Computed values

Formula  Symmetry  Method  Result
AcHgIO6  P312  r²SCAN  energy above hull 0.0 meV/atom; cohesive energy 3.82 eV/atom; density 7.64 g/cm³; formation energy with spin-orbit coupling -1.329 eV/atom
C20H14F4I2N4O2  #2  r2SCAN+rVV10  shear modulus 5.6 GPa; Young's modulus 14.8 GPa; Poisson ratio 0.32; density 2.14 g/cm³; hydrostatic bulk modulus 10.9 GPa; universal anisotropy index 5.2
Y2O2(O2)  C2/m  r²SCAN  mean electron effective mass 1.40 electron masses
Rb3BiSc2Se6  C2/m  r2SCAN+rVV10  energy above hull 5 meV/atom; cohesive energy 4.02 eV/atom; density 4.97 g/cm³; formation energy with spin-orbit coupling -1.519 eV/atom